Simulation summary

We ran mBJ on monoclinic Y4SiO8 in C2/m, No. 12 (at 1.5 GPa) (remark: doubtful) and found that its harmonic average of the effective mass of holes over crystal directions is 6.589 m₀.

When orthorhombic VMgO3 in Cmcm, No. 63 (-2% biaxial strain in the (010) plane) is calculated with LDA+U, the harmonic average of the effective mass of holes over crystal directions is 5.657 m₀ and the highest spin magnetic moment among all atomic sites is 1.045 μ_B.

We ran DFT-PBEsol on KAuS2 in Cmcm and found that its harmonic average of the effective mass of holes over crystal directions is 1.191 m₀.

We ran mTASK on rhombohedral Mg3HgS3Te in R3m, No. 160 and found that its harmonic average of the effective mass of holes over crystal directions is 0.351 m₀.

When monoclinic Al6GaIn3As6Sb4 in C2, No. 5 (+2% uniaxial strain along [100], other dimensions held) is calculated with DFT (r2SCAN), the harmonic average of the effective mass of holes over crystal directions is 0.163 m₀, the energy relative to the unstrained structure is 3.111 meV atom⁻¹ and the σ (uniaxial, tension positive) is 1.835 GPa.

When trigonal BiCdKBr6 in P312, No. 149 is calculated with WC, the harmonic average of the effective mass of holes over crystal directions is 2.518 m₀, the arithmetic mean of the Voigt and Reuss shear moduli is 4.51 GPa and the elastic stiffness constant C44 is 4.51 GPa.

We ran WC on tetragonal InAuGeSe4 in I-4, No. 82 (remark: doubtful: the gap is so narrow that the bands may be inverted) and found that its harmonic average of the effective mass of holes over crystal directions is 0.087 m₀.

We ran DFT-PBEsol on trigonal ZnPb5Se3Te3 in P3m1, No. 156 (remark: doubtful: the gap is so narrow that the bands may be inverted) and found that its harmonic average of the effective mass of holes over crystal directions is 0.183 m₀.

When tetragonal AgSrTeI in P4/nmm, No. 129 is calculated with LMBJ, the harmonic average of the effective mass of holes over crystal directions is 1.366 m₀.

We ran LDA+U on triclinic C12H16NiO2Se8 in P-1, No. 2 (remark: doubtful: the gap is so narrow that the bands may be inverted) and found that its harmonic average of the effective mass of holes over crystal directions is 2.066 m₀.

When triclinic C9H5N in P-1, No. 2 (at 3 GPa) is calculated with non-SCC DFTB+LJ (tight binding) (remark: doubtful), the harmonic average of the effective mass of holes over crystal directions is 5.636 m₀.

When C8H7BrO2 in P-1 is calculated with rVV10 (remark: doubtful), the harmonic average of the effective mass of holes over crystal directions is 2.947 m₀.

When orthorhombic GaCuSiSe4 in Aem2, No. 39 is calculated with DFT (r2SCAN) (remark: doubtful), the harmonic average of the effective mass of holes over crystal directions is 0.824 m₀.

We ran mTASK on tetragonal CuCsBr2 in P4/nmm, No. 129 (remark: doubtful) and found that its harmonic average of the effective mass of holes over crystal directions is 1.651 m₀.

We ran rev-vdW-DF2 on orthorhombic AlGaSe3 in Cmc2_1, No. 36 (+2% uniaxial strain along [001], other dimensions held) and found that its harmonic average of the effective mass of holes over crystal directions is 0.664 m₀, its energy relative to the unstrained structure is 3.257 meV atom⁻¹ and its σ (uniaxial, tension positive) is 2.266 GPa.

We ran HSE06+D3 on monoclinic C6H3F3 in C2/c, No. 15 (remark: doubtful) and found that its harmonic average of the effective mass of holes over crystal directions is 5.047 m₀.

We ran DFT-PBEsol on monoclinic SrBaGeAs2 in P2_1, No. 4 (+1.5% biaxial strain in the (001) plane, other dimensions held) and found that its harmonic average of the effective mass of holes over crystal directions is 0.685 m₀, its energy relative to the unstrained structure is 3.605 meV atom⁻¹ and its average in-plane stress (tensile positive) is 1.351 GPa.

We ran mBEEF on monoclinic Pd2SrBa3O6 in C2, No. 5 (remark: doubtful) and found that its harmonic average of the effective mass of holes over crystal directions is 2.058 m₀.

We ran r2SCAN+D3(BJ) on rhombohedral TiNBr in R-3m, No. 166 (+1.5% biaxial strain in the (0001) plane) and found that its harmonic average of the effective mass of holes over crystal directions is 1.371 m₀, its energy relative to the unstrained structure is 4.845 meV atom⁻¹ and its average in-plane stress (tensile positive) is 3.270 GPa.

When trigonal Ag2MgC2O6 in P-3, No. 147 is calculated with rev-vdW-DF2 (remark: doubtful), the harmonic average of the effective mass of holes over crystal directions is 2.188 m₀.

When orthorhombic AgMg2Br5 in Cmcm, No. 63 is calculated with r2SCAN+D3(BJ) (remark: doubtful), the harmonic average of the effective mass of holes over crystal directions is 1.367 m₀.

We ran vdW-DF on hexagonal LaHI2 in P6_3/mmc, No. 194 and found that its harmonic average of the effective mass of holes over crystal directions is 1.594 m₀, its arithmetic mean of the Voigt and Reuss shear moduli is 10.13 GPa, its VRH Young's modulus is 25.39 GPa, its elastic stiffness constant C11 is 58.03 GPa and its elastic stiffness constant C12 is 15.77 GPa.

When monoclinic ZnAg2SiS2Se2 in C2, No. 5 is calculated with DFT (r2SCAN), the harmonic average of the effective mass of holes over crystal directions is 1.032 m₀.

We ran rVV10 on CB4Cl6O in R3m (+3% shear strain between [0001] and [11-20]) (remark: doubtful: the result may have an error that comes from the set-up or the analysis) and found that its harmonic average of the effective mass of holes over crystal directions is 6.064 m₀.

When orthorhombic AlIn4P3Sb2 in Imm2, No. 44 (on the lattice of Ga4AlP3Sb2) is calculated with DFT-PBEsol, the harmonic average of the effective mass of holes over crystal directions is 0.174 m₀.

We ran DFT-PBEsol on orthorhombic HfCa2S4 in Pbam, No. 55 (on the lattice of Sr2HfS4) and found that its harmonic average of the effective mass of holes over crystal directions is 0.628 m₀.

We ran HLE17 on rhombohedral COTe in R3m, No. 160 (at 0.5 GPa) (remark: doubtful) and found that its harmonic average of the effective mass of holes over crystal directions is 1.969 m₀.

When MgHg2Zn3Se6 in Cm is calculated with DFT (LDA) (remark: doubtful: the gap is so narrow that the bands may be inverted), the harmonic average of the effective mass of holes over crystal directions is 0.092 m₀.

When PbHg4SeTe4 in Imm2 is calculated with r2SCAN-L, the harmonic average of the effective mass of holes over crystal directions is 2.617 m₀.

When cubic TiHfBiKO6 in F-43m, No. 216 is calculated with DFT (LDA) (remark: doubtful), the harmonic average of the effective mass of holes over crystal directions is 1.442 m₀.

When LiLuNiPb in F-43m is calculated with LAK, the harmonic average of the effective mass of holes over crystal directions is 0.198 m₀.

When cubic ScCaRaPO6 in F-43m, No. 216 is calculated with LAK (remark: doubtful), the harmonic average of the effective mass of holes over crystal directions is 1.615 m₀.